According to r2SCAN meta-GGA, Mg3Au2 (space group I4/mmm) has a spin polarisation of the current, negative for the minority spin of 0.00 %, a lowest plasma frequency of any direction of 7.44 eV, a highest plasma frequency of any direction of 7.82 eV, a resistivity times mean free path of 10.8 10⁻¹⁶ Ω m², a resistivity times mean free path, along the best axis of 10.4 10⁻¹⁶ Ω m² and a resistivity times mean free path, along the worst axis of 11.5 10⁻¹⁶ Ω m².

According to r2SCAN+rVV10, Nb2PdS6 (space group C2/m) has a spin polarisation of the current, negative for the minority spin of 0.00 %, a root-mean-square Fermi velocity of 3.58 10⁵ m/s, a lowest plasma frequency of any direction of 0.24 eV, a resistivity times mean free path of 71.3 10⁻¹⁶ Ω m², a resistivity times mean free path, along the best axis of 28.4 10⁻¹⁶ Ω m² and a plasma frequency along a of 0.29 eV.

At the r2SCAN meta-GGA level, Ba2KNb3O9 (space group P-3m1) shows a spin polarisation of the current, negative for the minority spin of 0.00 %, a lowest plasma frequency of any direction of 3.66 eV, a highest plasma frequency of any direction of 3.80 eV, a resistivity times mean free path of 22.0 10⁻¹⁶ Ω m², a resistivity times mean free path, along the best axis of 21.5 10⁻¹⁶ Ω m² and a resistivity times mean free path, along the worst axis of 23.0 10⁻¹⁶ Ω m².

At the r2SCAN meta-GGA level, AlGe3Ni4 (space group Cm) shows a spin polarisation of the current, negative for the minority spin of 0.00 %, a lowest plasma frequency of any direction of 3.71 eV, a highest plasma frequency of any direction of 6.22 eV, a resistivity times mean free path of 11.4 10⁻¹⁶ Ω m², a resistivity times mean free path, along the best axis of 7.8 10⁻¹⁶ Ω m² and a resistivity times mean free path, along the worst axis of 17.4 10⁻¹⁶ Ω m².

At the r2SCAN meta-GGA level, Ni2Se (space group Cmcm) shows a spin polarisation of the current, negative for the minority spin of 46 %, a lowest plasma frequency of any direction of 1.65 eV, a highest plasma frequency of any direction of 4.07 eV, a resistivity times mean free path of 15.5 10⁻¹⁶ Ω m², a resistivity times mean free path, along the best axis of 10.2 10⁻¹⁶ Ω m² and a resistivity times mean free path, along the worst axis of 57.7 10⁻¹⁶ Ω m².

According to r2SCAN meta-GGA, Cu2NbNi5 (space group I4/mmm) has a spin polarisation of the current, negative for the minority spin of 0.00 %, a lowest plasma frequency of any direction of 2.75 eV, a highest plasma frequency of any direction of 3.60 eV, a resistivity times mean free path of 19.5 10⁻¹⁶ Ω m², a resistivity times mean free path, along the best axis of 16.7 10⁻¹⁶ Ω m² and a resistivity times mean free path, along the worst axis of 21.3 10⁻¹⁶ Ω m².

According to r2SCAN+rVV10, GaSe8Zr4 (space group F-43m) has a spin polarisation of the current, negative for the minority spin of 0.00 %, a root-mean-square Fermi velocity of 2.80 10⁵ m/s, a lowest plasma frequency of any direction of 1.79 eV, a resistivity times mean free path of 45.7 10⁻¹⁶ Ω m², a resistivity times mean free path, along the best axis of 45.7 10⁻¹⁶ Ω m² and a resistivity times mean free path, along the worst axis of 45.7 10⁻¹⁶ Ω m².

At the r2SCAN meta-GGA level, Cu4Pt3Zn (space group Immm) shows a spin polarisation of the current, negative for the minority spin of 0.00 %, a lowest plasma frequency of any direction of 4.46 eV, a highest plasma frequency of any direction of 5.68 eV, a resistivity times mean free path of 13.8 10⁻¹⁶ Ω m², a resistivity times mean free path, along the best axis of 11.7 10⁻¹⁶ Ω m² and a resistivity times mean free path, along the worst axis of 16.7 10⁻¹⁶ Ω m².

According to r2SCAN meta-GGA, MgRhP (space group P213) has a spin polarisation of the current, negative for the minority spin of 0.00 %, a lowest plasma frequency of any direction of 2.87 eV, a highest plasma frequency of any direction of 2.87 eV, a resistivity times mean free path of 29.3 10⁻¹⁶ Ω m², a resistivity times mean free path, along the best axis of 29.3 10⁻¹⁶ Ω m² and a resistivity times mean free path, along the worst axis of 29.3 10⁻¹⁶ Ω m².

According to r2SCAN meta-GGA, MgV4W5 (space group P4/mmm) has a spin polarisation of the current, negative for the minority spin of -3 %, a lowest plasma frequency of any direction of 2.57 eV, a highest plasma frequency of any direction of 5.31 eV, a resistivity times mean free path of 10.4 10⁻¹⁶ Ω m², a resistivity times mean free path, along the best axis of 7.8 10⁻¹⁶ Ω m² and a resistivity times mean free path, along the worst axis of 30.8 10⁻¹⁶ Ω m².

At the r2SCAN+rVV10 level, Hf2PbC (space group P63/mmc) shows a spin polarisation of the current, negative for the minority spin of 0.00 %, a root-mean-square Fermi velocity of 7.30 10⁵ m/s, a lowest plasma frequency of any direction of 3.12 eV, a resistivity times mean free path of 13.2 10⁻¹⁶ Ω m², a resistivity times mean free path, along the best axis of 10.0 10⁻¹⁶ Ω m² and a resistivity times mean free path, along the worst axis of 35.9 10⁻¹⁶ Ω m².

According to r2SCAN+rVV10, BaIn (space group Cmcm) has a spin polarisation of the current, negative for the minority spin of 0.00 %, a root-mean-square Fermi velocity of 1.77 10⁵ m/s, a lowest plasma frequency of any direction of 0.33 eV, a resistivity times mean free path of 615.6 10⁻¹⁶ Ω m², a resistivity times mean free path, along the best axis of 492.6 10⁻¹⁶ Ω m² and a resistivity times mean free path, along the worst axis of 734.7 10⁻¹⁶ Ω m².

According to r2SCAN+rVV10, SbSe6Te2 (space group C2/m) has a spin polarisation of the current, negative for the minority spin of 0.00 %, a root-mean-square Fermi velocity of 3.77 10⁵ m/s, a lowest plasma frequency of any direction of 1.58 eV, a resistivity times mean free path of 49.4 10⁻¹⁶ Ω m², a resistivity times mean free path, along the best axis of 40.3 10⁻¹⁶ Ω m² and a resistivity times mean free path, along the worst axis of 78.9 10⁻¹⁶ Ω m².

According to r2SCAN meta-GGA, In5MgS8 (space group R-3m) has a spin polarisation of the current, negative for the minority spin of 0.00 %, a lowest plasma frequency of any direction of 2.75 eV, a highest plasma frequency of any direction of 3.14 eV, a resistivity times mean free path of 37.7 10⁻¹⁶ Ω m², a resistivity times mean free path, along the best axis of 32.7 10⁻¹⁶ Ω m² and a resistivity times mean free path, along the worst axis of 40.8 10⁻¹⁶ Ω m².

According to r2SCAN meta-GGA, ordered Mg2In2.5Al0.5 (space group P4/m) has a spin polarisation of the current, negative for the minority spin of 0.00 %, a lowest plasma frequency of any direction of 7.80 eV, a highest plasma frequency of any direction of 7.80 eV, a resistivity times mean free path of 10.1 10⁻¹⁶ Ω m², a resistivity times mean free path, along the best axis of 10.0 10⁻¹⁶ Ω m² and a resistivity times mean free path, along the worst axis of 10.3 10⁻¹⁶ Ω m².

At the r2SCAN meta-GGA level, Hf5N2 (space group R-3m) shows a spin polarisation of the current, negative for the minority spin of 0.00 %, a lowest plasma frequency of any direction of 3.35 eV, a highest plasma frequency of any direction of 3.52 eV, a resistivity times mean free path of 13.2 10⁻¹⁶ Ω m², a resistivity times mean free path, along the best axis of 12.9 10⁻¹⁶ Ω m² and a resistivity times mean free path, along the worst axis of 14.0 10⁻¹⁶ Ω m².

At the r2SCAN meta-GGA level, BaGaGe (space group P63/mmc) shows a spin polarisation of the current, negative for the minority spin of 0.00 %, a lowest plasma frequency of any direction of 2.29 eV, a highest plasma frequency of any direction of 3.57 eV, a resistivity times mean free path of 24.6 10⁻¹⁶ Ω m², a resistivity times mean free path, along the best axis of 20.0 10⁻¹⁶ Ω m² and a resistivity times mean free path, along the worst axis of 46.4 10⁻¹⁶ Ω m².

According to r2SCAN meta-GGA, AgHgSc2 (space group Fm-3m) has a spin polarisation of the current, negative for the minority spin of 0.00 %, a lowest plasma frequency of any direction of 4.57 eV, a highest plasma frequency of any direction of 4.57 eV, a resistivity times mean free path of 11.9 10⁻¹⁶ Ω m², a resistivity times mean free path, along the best axis of 11.9 10⁻¹⁶ Ω m² and a resistivity times mean free path, along the worst axis of 11.9 10⁻¹⁶ Ω m².

At the r2SCAN+rVV10 level, H3Nb4S6Se2 (space group P6_3/mmc) shows a spin polarisation of the current, negative for the minority spin of 59 %, a root-mean-square Fermi velocity of 1.57 10⁵ m/s, a lowest plasma frequency of any direction of 0.89 eV, a resistivity times mean free path of 146.9 10⁻¹⁶ Ω m², a resistivity times mean free path, along the best axis of 117.9 10⁻¹⁶ Ω m² and a resistivity times mean free path, along the worst axis of 167.4 10⁻¹⁶ Ω m².

According to r2SCAN meta-GGA, LaYMg6 (space group R-3m) has a spin polarisation of the current, negative for the minority spin of 0.00 %, a lowest plasma frequency of any direction of 3.86 eV, a highest plasma frequency of any direction of 4.05 eV, a resistivity times mean free path of 18.8 10⁻¹⁶ Ω m², a resistivity times mean free path, along the best axis of 17.6 10⁻¹⁶ Ω m² and a resistivity times mean free path, along the worst axis of 19.4 10⁻¹⁶ Ω m².

At the r2SCAN meta-GGA level, Al4Co (space group Cmmm) shows a spin polarisation of the current, negative for the minority spin of 0.00 %, a lowest plasma frequency of any direction of 3.62 eV, a highest plasma frequency of any direction of 5.84 eV, a resistivity times mean free path of 18.5 10⁻¹⁶ Ω m², a resistivity times mean free path, along the best axis of 13.2 10⁻¹⁶ Ω m² and a resistivity times mean free path, along the worst axis of 26.3 10⁻¹⁶ Ω m².

At the r2SCAN+rVV10 level, In2Rh3S2 shandite shows a spin polarisation of the current, negative for the minority spin of 0.00 %, a root-mean-square Fermi velocity of 3.79 10⁵ m/s, a lowest plasma frequency of any direction of 3.08 eV, a resistivity times mean free path of 20.2 10⁻¹⁶ Ω m², a resistivity times mean free path, along the best axis of 20.0 10⁻¹⁶ Ω m² and a resistivity times mean free path, along the worst axis of 20.4 10⁻¹⁶ Ω m².

At the r2SCAN+rVV10 level, InSe4Ta2 (space group Imm2) shows a spin polarisation of the current, negative for the minority spin of 0.00 %, a root-mean-square Fermi velocity of 3.42 10⁵ m/s, a lowest plasma frequency of any direction of 0.46 eV, a resistivity times mean free path of 37.2 10⁻¹⁶ Ω m², a resistivity times mean free path, along the best axis of 22.0 10⁻¹⁶ Ω m² and a resistivity times mean free path, along the worst axis of 699.4 10⁻¹⁶ Ω m².

At the r2SCAN+rVV10 level, Al2GeZr (space group I4/mmm) shows a spin polarisation of the current, negative for the minority spin of 0.00 %, a root-mean-square Fermi velocity of 5.86 10⁵ m/s, a lowest plasma frequency of any direction of 4.17 eV, a resistivity times mean free path of 14.7 10⁻¹⁶ Ω m², a resistivity times mean free path, along the best axis of 12.1 10⁻¹⁶ Ω m² and a resistivity times mean free path, along the worst axis of 16.5 10⁻¹⁶ Ω m².

According to r2SCAN meta-GGA, Ru2Si (space group Pnma) has a spin polarisation of the current, negative for the minority spin of 0.00 %, a lowest plasma frequency of any direction of 2.94 eV, a highest plasma frequency of any direction of 4.45 eV, a resistivity times mean free path of 12.5 10⁻¹⁶ Ω m², a resistivity times mean free path, along the best axis of 9.1 10⁻¹⁶ Ω m² and a resistivity times mean free path, along the worst axis of 16.0 10⁻¹⁶ Ω m².

According to r2SCAN meta-GGA, N4Sc3Ta (space group Cmmm) has a spin polarisation of the current, negative for the minority spin of 0.00 %, a lowest plasma frequency of any direction of 5.15 eV, a highest plasma frequency of any direction of 5.81 eV, a resistivity times mean free path of 12.9 10⁻¹⁶ Ω m², a resistivity times mean free path, along the best axis of 12.1 10⁻¹⁶ Ω m² and a resistivity times mean free path, along the worst axis of 14.5 10⁻¹⁶ Ω m².

According to r2SCAN+rVV10, Ba5I2SbTe2 (space group C2/m) has a spin polarisation of the current, negative for the minority spin of 0.00 %, a root-mean-square Fermi velocity of 5.51 10⁵ m/s, a lowest plasma frequency of any direction of 2.18 eV, a resistivity times mean free path of 52.1 10⁻¹⁶ Ω m², a resistivity times mean free path, along the best axis of 46.0 10⁻¹⁶ Ω m² and a resistivity times mean free path, along the worst axis of 58.1 10⁻¹⁶ Ω m².

At the r2SCAN meta-GGA level, Ta3Te2 (space group R32) shows a spin polarisation of the current, negative for the minority spin of 0.00 %, a lowest plasma frequency of any direction of 2.66 eV, a highest plasma frequency of any direction of 2.79 eV, a resistivity times mean free path of 18.5 10⁻¹⁶ Ω m², a resistivity times mean free path, along the best axis of 18.0 10⁻¹⁶ Ω m² and a resistivity times mean free path, along the worst axis of 19.5 10⁻¹⁶ Ω m².

According to r2SCAN meta-GGA, ZrTi3N4 (space group Cmmm) has a spin polarisation of the current, negative for the minority spin of 0.00 %, a lowest plasma frequency of any direction of 7.01 eV, a highest plasma frequency of any direction of 7.14 eV, a resistivity times mean free path of 7.0 10⁻¹⁶ Ω m², a resistivity times mean free path, along the best axis of 6.9 10⁻¹⁶ Ω m² and a resistivity times mean free path, along the worst axis of 7.2 10⁻¹⁶ Ω m².

At the r2SCAN meta-GGA level, L12 AlCu3 shows a spin polarisation of the current, negative for the minority spin of 0.00 %, a lowest plasma frequency of any direction of 9.27 eV, a highest plasma frequency of any direction of 9.27 eV, a resistivity times mean free path of 6.9 10⁻¹⁶ Ω m², a resistivity times mean free path, along the best axis of 6.9 10⁻¹⁶ Ω m² and a resistivity times mean free path, along the worst axis of 6.9 10⁻¹⁶ Ω m².

According to r2SCAN meta-GGA, Al2Pd5Y (space group I4/mmm) has a spin polarisation of the current, negative for the minority spin of 0.00 %, a lowest plasma frequency of any direction of 3.18 eV, a highest plasma frequency of any direction of 4.47 eV, a resistivity times mean free path of 21.0 10⁻¹⁶ Ω m², a resistivity times mean free path, along the best axis of 17.5 10⁻¹⁶ Ω m² and a resistivity times mean free path, along the worst axis of 35.4 10⁻¹⁶ Ω m².

At the r2SCAN meta-GGA level, MnP-type IrSi (space group Pnma) shows a spin polarisation of the current, negative for the minority spin of 0.00 %, a lowest plasma frequency of any direction of 1.87 eV, a highest plasma frequency of any direction of 5.74 eV, a resistivity times mean free path of 16.8 10⁻¹⁶ Ω m², a resistivity times mean free path, along the best axis of 8.2 10⁻¹⁶ Ω m² and a resistivity times mean free path, along the worst axis of 65.0 10⁻¹⁶ Ω m².